At the r²SCAN level, an extra F atom in amorphous Ta2N (in one cell, at the highest saddle of the easiest endless path, with nearby atoms Ta 2.00, Ta 2.18, N 2.23, Ta 2.39, Ta 2.43 Å away) (remark: a learned potential made the glass) shows a Bader atomic charge q(F) of -0.83 e, a partial atomic volume Ω_F (rough estimate) of 11.2 Å3 and a maximum host-atom displacement (Ta atom) of 0.59 angstrom.
According to r²SCAN, F trapped at a vacancy of Si in CoSi (space group P213) (F next to 6 Co and 3 Si) has a q_Bader(F) of -0.72 e and a F Bader volume of 8.6 Å3.
According to r2SCAN on r2SCAN+rVV10 geometries, a surface F atom (bonded to 3 Al; 1.5 Å below the surface's top heavy atom; one of 10 alike) of fluorinated α-Al2O3(1-102), with 8.2 terminal F and 8.2 bridging F per nm² (remark: the surface is metastable, as it has a lower form) has a ground-state Bader charge of F of -0.89 e and a Bader charge on F in the core-hole state, including the charge of the hole of -0.09 e.
At the r2SCAN on r2SCAN+rVV10 geometries level, an F atom (in C2F3O2; bonded to C; one of 3 alike) of reacted CF3COOH (split into C2F3O2 (on Ti) and H (on N)) on clean (100) surface of TiN (coverage 0.86 per nm²) (remark: other products may be lower) shows a ground-state Bader charge of F of -0.67 e.
At the r2SCAN on r2SCAN+rVV10 geometries level, an F atom (in C4F6; bonded to C; F-C 1.36 Å; one of 4 alike) of reacted hexafluorobutadiene (inserted into a surface Si-O bond) on dried amorphous SiO2, with strained, exposed Si and 1.4 free OH per nm² (coverage 0.69 per nm²) (remark: one small patch, and a learned potential made the glass; the surface is metastable, as it has a lower form; other products may be lower) shows a ground-state Bader charge of F of -0.67 e, a Bader charge on F in the core-hole state, including the charge of the hole of 0.06 e, a change in adsorbate Bader electron population from the ground state to the core-hole state (overestimates electron transfer) of 0.20 and a spread of the F 1s initial-state shifts across like atoms (highest minus lowest) of 0.56 eV.
According to r2SCAN on r2SCAN+rVV10 geometries, an F atom (in F3S; bonded to S; F-S 1.73 Å) of reacted SF6 (split into F3S (on Si) and 3 × F (on Ti)) on clean C54-TiSi2(001) (coverage 0.64 per nm²) (remark: the thin slab distorts; the surface is metastable, as it has a lower form; other products may be lower; a charge-transfer final state, so the main line may lie higher) has a Bader charge on F in the core-hole state, including the charge of the hole of 0.02 e and a change in adsorbate Bader electron population from the ground state to the core-hole state (overestimates electron transfer) of 0.72.
At the r²SCAN level, F migration by the interstitial mechanism in RhAl (space group Pm-3m) (at the highest saddle for diffusion in three dimensions, F next to 3 Al and 2 Rh) shows a q_Bader(F) of -0.95 e and a F Bader volume of 8.4 Å3.
According to r2SCAN on r2SCAN+rVV10 geometries, a surface F atom (bonded to Hf; 0.5 Å below the adsorbate-free surface's top heavy atom) beside intact adsorbed Mo(CO)6 on fluorinated m-HfO2(-111) at a coverage of 18.3 F atoms nm⁻² (coverage 0.76 per nm²) (remark: the surface is metastable, as it has a lower form; a bond of the surface opens) has a ground-state Bader charge of F of -0.68 e and a Bader charge on F in the core-hole state, including the charge of the hole of 0.04 e.
At the r²SCAN level, cleavage along a (0001) plane decorated with F interstitials in hexagonal Ru (space group #194) (3.95 F per nm² or 1 per 4 primitive cells of the plane, neutral cell, cut between atomic planes 2.13 Å apart, with F on the relaxed surface after cleaving) shows a q_Bader(F) of -0.67 e, a shortest F-Ru interatomic distance of 2.258 angstrom and a F height above the topmost host atom of 1.67 angstrom.
At the r2SCAN on r2SCAN+rVV10 geometries level, an F atom (bonded to Si of the surface; one of 2 alike) of reacted ClF3 (split into ClF (with no bond to the surface) and 2 × F (on Si)) on H-terminated Si(111) (one H per top-layer Si atom) (coverage 0.87 per nm²) (remark: other products may be lower) shows a ground-state Bader charge of F of -0.86 e, a Bader charge on F in the core-hole state, including the charge of the hole of -0.06 e, a change in adsorbate Bader electron population from the ground state to the core-hole state (overestimates electron transfer) of 0.20 and a spread of the F 1s initial-state shifts across like atoms (highest minus lowest) of 0.13 eV.
According to r2SCAN on r2SCAN+rVV10 geometries, an F atom (in CF; bonded to C) of reacted CF2 (split into CF (on Mo) and F (on Mo)) on bare Mo(110) (coverage 0.89 per nm²) (remark: other products may be lower) has a ground-state Bader charge of F of -0.66 e, a Bader charge on F in the core-hole state, including the charge of the hole of -0.01 e and a change in adsorbate Bader electron population from the ground state to the core-hole state (overestimates electron transfer) of 0.79.
According to r2SCAN on r2SCAN+rVV10 geometries, an F atom (in F4S; bonded to S; F-S 1.62 Å) of reacted SF6 (split into F4S (on Co) and 2 × F (on Co)) on bare Co(0001) (coverage 1.19 per nm²) (remark: other products may be lower) has a ground-state Bader charge of F of -0.66 e, a Bader charge on F in the core-hole state, including the charge of the hole of 0.02 e and a change in adsorbate Bader electron population from the ground state to the core-hole state (overestimates electron transfer) of 0.74.
According to r2SCAN on r2SCAN+rVV10 geometries, an F atom (in CF; bonded to C) of reacted CF2 (split into CF (on Ru) and F (on Al)) on clean (110) surface of RuAl (coverage 1.00 per nm²) (remark: other products may be lower) has a ground-state Bader charge of F of -0.64 e, a Bader charge on F in the core-hole state, including the charge of the hole of 0.00 e and a change in adsorbate Bader electron population from the ground state to the core-hole state (overestimates electron transfer) of 0.81.
At the r²SCAN level, a single F atom inserted into amorphous Ti42Si8N50 (in one cell, at the most stable site, with nearby atoms Ti 2.08, Ti 2.30, Ti 2.31, Ti 2.52 Å away) (remark: a learned potential made the glass) shows a Bader atomic charge q(F) of -0.83 e, a partial atomic volume Ω_F (rough estimate) of -0.3 Å3 and a maximum host-atom displacement (N atom) of 0.11 angstrom.
According to r²SCAN, F on Se's site at the intrinsic stacking fault on (111) in ZnSe (space group F-43m) (charge +1) has a Bader charge of F at the site nearest the fault plane of -0.80 e, a nearest-neighbour distance of F at the site closest to the fault plane of 2.016 angstrom, a net atomic charge of F from Bader analysis, far from the fault of -0.80 e and a nearest-neighbor distance of F far from the fault of 2.011 angstrom.
At the r2SCAN on r2SCAN+rVV10 geometries level, an F atom (bonded to Si of the surface) of reacted WF6 (split into F5W (on Co and Si) and F (on Si)) on Si-terminated bare CoSi2(111) surface (outermost trilayer Si-Co-Si) (coverage 0.91 per nm²) (remark: other products may be lower) shows a ground-state Bader charge of F of -0.85 e, a Bader charge on F in the core-hole state, including the charge of the hole of -0.09 e and a change in adsorbate Bader electron population from the ground state to the core-hole state (overestimates electron transfer) of 0.37.